Computed values

TiAlGe (P-62m, No. 189) by LDA → DOS within ~0.2 eV of E$_F$ 0.879 states/eV per atom, highest spin magnetic moment among all atomic sites 0.000 μB
AuZn (P-6m2, No. 187) by mBEEF → DOS within ~0.2 eV of E$_F$ 0.377 states/eV per atom
LiSi2Sb3 (Imm2) by PBEsol → DOS within ~0.2 eV of E$_F$ 0.153 states/eV per atom, shear modulus (VRH average) 17.18 GPa, Hill Young's modulus E$_H$ 44.70 GPa, ν$_{VRH}$ 0.301, isotropic aggregate V$_P$ 3.802 km s⁻¹, v$_t$ (polycrystal) 2.028 km s⁻¹
TaMo$_4$ (R-3m, No. 166) by rVV10 → DOS within ~0.2 eV of E$_F$ 0.479 states/eV per atom
CrB-type YGe, +3.6% shear strain between [010] and [100] by MS0 → DOS within ~0.2 eV of E$_F$ 0.473 states/eV per atom, Fermi velocity averaged over the Fermi surface 4.862 10⁵ m/s, energy difference ΔE with respect to the unstrained lattice 4.694 meV/atom, shear component of the stress tensor 1.879 GPa
Mg$_3$PtAu$_2$ (P4/mmm, No. 123) by HSE06 → DOS within ~0.2 eV of E$_F$ 0.258 states/eV per atom
NbReSSe3 (P3m1) by rVV10 → DOS within ~0.2 eV of E$_F$ 0.773 states/eV per atom, spin polarization near E$_F$ 7.71 %, shear modulus (VRH average) 21.40 GPa, Hill Young's modulus E$_H$ 56.16 GPa, elastic tensor component C$_{11}$ 112.0 GPa, elastic tensor component C$_{12}$ 61.67 GPa
Mo5W (C2/m) by PBEsol → DOS within ~0.2 eV of E$_F$ 0.590 states/eV per atom
GeSb2Se2Te2 (R-3m), +2% biaxial strain in the (10-10) plane by HSE06 → DOS within ~0.2 eV of E$_F$ 0.037 states/eV per atom, energy difference ΔE with respect to the unstrained lattice 4.881 meV/atom, mean in-plane stress σ$_∥$ (positive = tensile) 1.490 GPa
Hf$_3$Al$_2$B$_4$ (R32, No. 155), +0.8% uniaxial strain along [1-100] by LDA → DOS within ~0.2 eV of E$_F$ 0.124 states/eV per atom, energy difference ΔE with respect to the unstrained lattice 0.720 meV/atom, σ (uniaxial, tension positive) 2.408 GPa
Sr$_2$IrCd (Cm, No. 8), +2.25% biaxial strain in the (001) plane, other dimensions held by r2SCAN → DOS within ~0.2 eV of E$_F$ 0.686 states/eV per atom, Fermi velocity averaged over the Fermi surface 4.241 10⁵ m/s, energy difference ΔE with respect to the unstrained lattice 12.37 meV/atom, mean in-plane stress σ$_∥$ (positive = tensile) 2.328 GPa
MoIr$_2$Al (P4/mmm, No. 123), on the lattice of MoNi2Al by AM05 → DOS within ~0.2 eV of E$_F$ 0.320 states/eV per atom, Fermi velocity averaged over the Fermi surface 6.640 10⁵ m/s
Ga$_2$SeTe$_2$ (R-3m, No. 166), on the lattice of Sb2SeTe2 by LDA (VWN) → DOS within ~0.2 eV of E$_F$ 0.618 states/eV per atom
V$_3$Ni$_2$ (I4/mmm, No. 139), +2% uniaxial strain along [001] by r2SCAN → DOS within ~0.2 eV of E$_F$ 0.856 states/eV per atom, energy difference ΔE with respect to the unstrained lattice 4.574 meV/atom, σ (uniaxial, tension positive) 6.062 GPa
Cu$_7$Si (Fm-3m, No. 225), -0.5% uniaxial strain along [110] by HSE06 → DOS within ~0.2 eV of E$_F$ 0.224 states/eV per atom, energy difference ΔE with respect to the unstrained lattice 0.160 meV/atom, σ (uniaxial, tension positive) -0.821 GPa
Co$_3$Ga$_2$Ge (Cmmm, No. 65), +1.2% shear strain between [100] and [001] by PBEsol → DOS within ~0.2 eV of E$_F$ 0.487 states/eV per atom, spin polarization near E$_F$ 37.40 %, highest spin magnetic moment among all atomic sites 0.535 μB, energy difference ΔE with respect to the unstrained lattice 0.465 meV/atom, shear component of the stress tensor 1.070 GPa
Ir$_5$Ni (P4/mmm, No. 123), +1% biaxial strain in the (110) plane by r2SCAN → DOS within ~0.2 eV of E$_F$ 0.986 states/eV per atom, energy difference ΔE with respect to the unstrained lattice 5.000 meV/atom, mean in-plane stress σ$_∥$ (positive = tensile) 5.718 GPa
ScPtAl (P-62m, No. 189), on the lattice of ScPtGa by r2SCAN+SOC → DOS within ~0.2 eV of E$_F$ 0.586 states/eV per atom
InGeTe$_2$ (R-3m, No. 166), -1% uniaxial strain along [1-100] by LDA (VWN) → DOS within ~0.2 eV of E$_F$ 0.434 states/eV per atom, Fermi velocity averaged over the Fermi surface 7.204 10⁵ m/s
Pt$_3$Cu$_2$Ge (Cmmm, No. 65), on the lattice of Ni3Cu2Ge by LDA → DOS within ~0.2 eV of E$_F$ 0.250 states/eV per atom
LiZrBi (P4/nmm, No. 129), on the lattice of ScZrBi by N12 → DOS within ~0.2 eV of E$_F$ 1.112 states/eV per atom
MgYZn$_2$Ga (I-4m2, No. 119) by r2SCAN+SOC → DOS within ~0.2 eV of E$_F$ 0.393 states/eV per atom
MoP (P-6m2), +0.5% biaxial strain in the (0001) plane by HSE06 → DOS within ~0.2 eV of E$_F$ 0.298 states/eV per atom, Fermi velocity averaged over the Fermi surface 7.687 10⁵ m/s, energy difference ΔE with respect to the unstrained lattice 1.033 meV/atom, mean in-plane stress σ$_∥$ (positive = tensile) 2.221 GPa
Mg2Y2ZnAu3 (I4mm) by r2SCAN+SOC → DOS within ~0.2 eV of E$_F$ 0.462 states/eV per atom
ZrTa2TiB4 (Pmm2) by HSE06 → DOS within ~0.2 eV of E$_F$ 0.269 states/eV per atom
YRuGa$_5$ (P4/mmm, No. 123) by vdW-DF-C09 → DOS within ~0.2 eV of E$_F$ 0.339 states/eV per atom
TaZrMo2P4 (Amm2) by r2SCAN+SOC → DOS within ~0.2 eV of E$_F$ 0.304 states/eV per atom
Ca3IrC4 (C2/m) by optB88-vdW → DOS within ~0.2 eV of E$_F$ 0.252 states/eV per atom
Ta2CB (P-6m2) by MS1 → DOS within ~0.2 eV of E$_F$ 0.248 states/eV per atom, Fermi velocity averaged over the Fermi surface 6.122 10⁵ m/s
LaSc2NO2 (P-3m1) by HSE06 → DOS within ~0.2 eV of E$_F$ 0.129 states/eV per atom, shear modulus (VRH average) 128.2 GPa, Hill Young's modulus E$_H$ 307.4 GPa, elastic tensor component C$_{11}$ 357.1 GPa, elastic tensor component C$_{12}$ 76.23 GPa, elastic tensor component C$_{13}$ 91.49 GPa
Co2NiSn2 (R3m) by AM05 → DOS within ~0.2 eV of E$_F$ 0.734 states/eV per atom
LaPd$_2$In (R-3m, No. 166) by PBEsol → DOS within ~0.2 eV of E$_F$ 0.528 states/eV per atom, Fermi velocity averaged over the Fermi surface 5.602 10⁵ m/s, shear modulus (VRH average) 32.12 GPa, Hill Young's modulus E$_H$ 85.40 GPa, elastic tensor component C$_{11}$ 149.7 GPa, elastic tensor component C$_{12}$ 77.56 GPa